Formula, Symmetry, Case, Functional, Total EPC strength λ, Conduction-electron mean free path at room temperature [nm]
AgRu5W2, "Amm2, #38", -, r2SCAN, 0.386, 5.283
Ta2GeSi3, "Cm, #8", -, r2SCAN, 0.294, 13.44
Al3CuSc2, "Cm, #8", on the lattice of Y2CuAl3, r2SCAN, 0.607, 3.239
Ti2HfSi6, "C222, #21", -, r2SCAN, 0.372, 8.765
CuNi4Hf, "F-43m, #216", on the lattice of TaNi4Cu, r2SCAN, 0.171, 9.472
AlAgSr2, "Fm-3m, #225", on the lattice of Sr2AgZn, PBEsol, 0.446, 4.553
MoTa5N6, "Imm2, #44", -, r2SCAN, 0.316, 11.22
Hf4BN3, Pm-3m, -, r2SCAN, 0.593, 6.553
ZrTaSi, "Fmmm, #69", -, r2SCAN, 0.364, 5.837
ZrNbSi2, P21/m, -, r2SCAN, 0.449, 5.779
La3AlO, Pm-3m, on the lattice of La3SnO, PBEsol, 0.292, 8.451
NbWCN, "Pmma, #51", -, r2SCAN, 0.237, 12.82